Simulation summary

triclinic TiZnSb2O6 in #1 by r2SCAN+rVV10 → magnetic moment 0.00 μB per atom
monoclinic Bi4TeS5 in #11 by r2SCAN+rVV10 → magnetic moment 0.00 μB per atom
monoclinic AlGa2InO6 in #10 by DFT-r2SCAN → magnetic moment 0.00 μB per atom
LaHf3As4 in P63/mmc by r2SCAN+rVV10 → magnetic moment 0.00 μB per atom
Cu2MgCdO4 in C2/m by DFT-r2SCAN → magnetic moment 0.00 μB per atom
orthorhombic CoBa2S3 in #62 by DFT-r2SCAN → magnetic moment 0.00 μB per atom
YMgAuO3 in R3m by DFT-r2SCAN → magnetic moment 0.00 μB per atom
tetragonal ScSbN in #129 by r2SCAN+rVV10 → magnetic moment 0.00 μB per atom